First-principles data

homogeneous gas reaction in which TaH2(CH3O)3 and AlH3 swap ligands to yield TaH3(CH3O)2 and AlH2(CH3O) by ωB97X-D3(BJ) => entropy of activation at 298 K and 1 bar (singlet pathway, from separated reactants) -169.0 J/(mol K), ZPE(TS) − ΣZPE(isolated reactants) for the singlet path 15.1 kJ/mol
V_As–H complex near the interface of Al2O3 with As-terminated GaAs(001), interface 1 (Al2O3 on the upper As-terminated GaAs(001) face), 0.7 Å into the GaAs by r2SCAN (remark: one site in one model; includes a wider rearrangement of the stack; the defect moves or rebonds away from this site; not checked against measurements) => binding energy (bound if positive) versus interstitial H at a depth of 7.3 Å in GaAs, Fermi energy at the CBM of GaAs 2.19 eV
a bilayer of α-In2Se3-type In2S3 (fourfold side down) on α-In2Se3-type In2S3 (fourfold side up) sliding from AcBbA BcCaB to AcBbA CaAbC stacking, at +2% biaxial strain, sites lettered from the bottom, anions in capitals by LDA (remark: the same calculation in r2SCAN+rVV10 missed its lab check; a layer's own planes slip at some shifts, so it may keep its form only by symmetry) => width of a shear domain wall in the Frenkel–Kontorova model 3.12 nm
amorphous mixed oxide of indium, gallium and zinc in the atomic proportions 4:1:1, Ga atom (bonded to 5 O; 3.59 Å from the defect) at an O vacancy with one H 3.6 Å away (charge -1; as H on metal; the missing O was bonded to 2 In, 1 Ga and 1 Zn; the metals nearest to the vacant site are Zn at 1.8 Å, In at 1.8 Å, Zn at 2.5 Å, In at 2.7 Å and In at 3.5 Å) by LAK on r2SCAN geometries (remark: such values missed their lab check; a learned potential made the glass; it may ionize in a larger cell; metals trap two of the electrons, and in HSE06 such forms are almost never as stable as charge +1) => quadrupole interaction constant C_Q of the ⁷¹Ga nucleus 15.7 MHz
gas-phase ligand exchange TiCpCl3 + Zn(C2H5)2 → Ti(C2H5)CpCl2 + Zn(C2H5)Cl by ωB97X-D3(BJ) => Ti–Cl bond distance (reacting bond, first reactant) 2.21 angstrom, Mayer's bond order for the reacting titanium-chlorine bond in the first-listed reactant 1.14, q_Hirshfeld(Ti) in the first reactant 0.35 e, length of the reacting Zn–C bond in the second reactant 1.96 angstrom, Mayer bond order (MBO) of the reactive Zn–C bond in the second reactant 0.97, net atomic charge of Zn in the second reactant from Hirshfeld analysis 0.48 e
amorphous In-Ga-Zn oxide (In:Ga:Zn = 3:2:1), O atom (bonded to 2 In and 2 Ga; to 1 In and 2 Ga without the defect; 2.37 Å from the defect) at interstitial H (charge -1; as H on metal; nearest metals Ga at 1.7 Å, Ga at 1.9 Å, Ga at 2.8 Å, Ga at 2.9 Å and In at 3.3 Å) by LAK on r2SCAN geometries (remark: such values missed their lab check; a learned potential made the glass; usually not the lowest form at this charge) => ¹⁷O quadrupolar coupling constant C_Q -2.64 MHz
short-circuited IrO2(100)/Hf0.5Zr0.5O2(001)/IrO2(100) capacitor with a polar Pca2_1 film and O-terminated electrodes, 8 cation planes thick, ordered alloy, rutile IrO2 strained to fit the film, abrupt single-domain model, polarization counted from cubic fluorite, with 1/2 O added for each outermost cation at its top interface, polarized toward the top interface, planes counted from the interface that the polarization points away from by r2SCAN+rVV10 (remark: not checked against measurements; an electrode reconstructed) => avg. cation Bader charge, cation plane no. 1 2.66 e, avg. cation Bader charge, cation plane no. 2 2.67 e, avg. cation Bader charge, cation plane no. 3 2.67 e, avg. cation Bader charge, cation plane no. 4 2.67 e, avg. cation Bader charge, cation plane no. 5 2.67 e, avg. cation Bader charge, cation plane no. 6 2.67 e
wurtzite Al0.667Mg0.167Zr0.167N, 180° domain wall, (11-20) wall plane, armchair IDB, one random alloy configuration, 240 sites by r2SCAN on r2SCAN+rVV10 geometries (remark: not checked against measurements) => domain wall energy 228 mJ/m², mean barrier for uniform one-step translation of the domain wall without kinks or nuclei 155 mJ/m²
Mo(110), with half a layer of O in threefold hollows (2×1), one impact of a neutral 35 eV Ar atom, incident along the normal, on a line that passes 0.97 Å from Mo 0.1 Å below the top and 1.70 Å from Mo at the top, slab at 0 K, depths below the host's highest atom, negative above it by r2SCAN molecular dynamics (remark: one trajectory, not a mean) => ΔPE at 29.4 fs 18.14 eV, ΔPE at 41.7 fs 10.61 eV, ΔPE at 53.3 fs 13.98 eV, ΔPE at 64.6 fs 15.61 eV, ΔPE at 85.3 fs 15.69 eV, ΔPE at 95.6 fs 17.93 eV
gaseous SeH(CF3), name: hydrido(trifluoromethyl)selenium by G0W0@ωB97X-D3(BJ)//ωB97X-D3(BJ) => ionisation energy of occupied level 7, counted from the highest, degenerate levels grouped 19.2 eV
the reaction Ir(cyclo[C(CH2CH2)CHCHCHCH])(chd)* → Ir(chd)* + cyclo[C(CH2CH2)CHCHCHCH]* on Ir(100), chd: 1,3-cyclohexadiene by r2SCAN+rVV10//rev-vdW-DF2 (remark: this method puts whole depositions too far uphill; an adsorbate's ring lies on the surface, and has nearly left its metal) => reaction energy at infinite separation of the adsorbed species -0.44 eV
surface reaction SiCH3* + H* → CH4* + Si* on the Pt(111) surface by harmonic transition-state theory on rev-vdW-DF2 (remark: this method missed its lab check on barriers) => lg(kf/s⁻¹) at 200 °C, site-normalised, unit coverages -10.0, lg(kf/s⁻¹) at 300 °C, site-normalised, unit coverages -6.0, lg(kf/s⁻¹) at 400 °C, site-normalised, unit coverages -3.2, log10 of the reverse reaction rate per site in s⁻¹ at unit coverages and 300 °C -0.4